r2SCAN run on Rb2Cr3Te6 (C2/m) (remark: the magnetic order is undecided) finished: largest atomic moment = 3.15 μB, magnetisation = 0.27 T, size of the spin polarisation at Fermi level = 36 %, lead of parallel spins over the best other order = 0.0 meV per magnetic atom
r2SCAN run on hexagonal La3MnFeS7 (No. 173) finished: largest atomic moment = 4.23 μB, magnetisation = 0.00 T, lead of parallel spins over the best other order = -75 meV per magnetic atom
r2SCAN+U run on monoclinic Zn2MnTa2O8 (No. 15) finished: largest atomic moment = 4.24 μB, magnetisation = 0.00 T, lead of parallel spins over the best other order = -5 meV per magnetic atom
r2SCAN+U run on monoclinic BaMnGaF7 (No. 15) finished: largest atomic moment = 4.24 μB, magnetisation = 0.00 T, lead of parallel spins over the best other order = -6 meV per magnetic atom